Calculated properties

orthorhombic Hf0.5Zr0.5O2(100) on amorphous Al2O3, mean line of the regular Zr atoms inside the orthorhombic Hf0.5Zr0.5O2 in a stack
functional: PBEsol ΔSCF on HSE06 geometries
remark: one small model of the interface; the alloy is an ordered stand-in
difference of the Zr 3d binding energy from that of gaseous ZrF4 (the solid's counted from the valence band maximum of orthorhombic Hf0.5Zr0.5O2, and the gas's from the vacuum level): -10.84 eV

sinoite (Si2N2O), complex of F incorporated on the O sublattice and a Si-site vacancy, in the q = -3 charge state
functional: DFT (r2SCAN)
remark: such values missed their lab check; the frozen core may make Si's shifts 10 to 20% too large
initial-state Si 2p BE shift vs. pristine bulk (one atom, 2.4 Å from defect center): -1.30 eV
initial-state Si 2p BE shift vs. pristine bulk (one atom, 3.0 Å from defect center): -2.89 eV
initial-state Si 2p BE shift vs. pristine bulk (one atom, 3.2 Å from defect center): -2.87 eV
Si 2p ΔBE (initial state, defective minus perfect crystal, 2-atom average at 3.3 Å from the defect center): -2.88 eV
initial-state Si 2p BE shift vs. pristine bulk (one atom, 3.4 Å from defect center): -2.90 eV
initial-state Si 2p BE shift vs. pristine bulk (one atom, 3.6 Å from defect center): -2.82 eV

the aqueous cleavage of the As-O bond of As(OH)2-OAs(OH)2 (a cluster model of the native oxide of a III-V compound of As) by HF2⁻, 3 further explicit waters, etchant at 1 mol/L, direct path with no adduct
functional: PBE0-D3(BJ)/SMD//B3LYP-D4
remark: this method missed its lab check
Gibbs free energy of association of the separated reactants into the reactant complex at 25 °C: 1.4 kJ mol⁻¹
Gibbs energy at 25 °C of the activated complex (forming As···F, breaking As···O, transfer of H) minus that of the isolated reactants: 59.4 kJ mol⁻¹
free energy of the product complex with respect to the isolated reactants at 25 °C: 6.6 kJ mol⁻¹

gaseous Ta(O)H⁺, doublet, cation of: hydridooxotantalum
functional: ωB97X-D3(BJ)
remark: a ground state's spin is unsure
E_ZPE: 0.234 eV

gas-phase reaction Mo(CO)5(py) → Mo(CO)5 + pyridine, py: pyridine
functional: ωB97M(2)//PBE0-D3(BJ)
remark: this method missed its lab check
bond dissociation enthalpy at 298 K: 146.7 kJ mol⁻¹

dmap adsorbed on Al-terminated θ-CuAl2(001), dmap: 1-dimethylamino-2-propoxide
functional: optB88-vdW//rev-vdW-DF2
remark: the same calculation in rev-vdW-DF2 missed its lab check
formation energy with CH4(g), H2O(g), NH3(g) and H2(g) as reference species: 1.87 eV

Cl adsorbed on clean Mo(110), coverage 1.2 nm⁻², removal of one surface atom as Mo(g), 0.84 nm^2 surface supercell
functional: r2SCAN+rVV10
remark: not checked against measurements; an upper bound
E_rem, lowest value among the sites found, any ligands sourced from the surface: 7.25 eV

one excess Be atom in hydrogenated a-SiCN at 39 at.% H, in the +2 charge state, mean over the most stable site of each cell
functional: DFT (r2SCAN)
remark: this method missed its lab check; the glass is a bond-switching model
shortest Be–X distance (X = any atom): 1.69 angstrom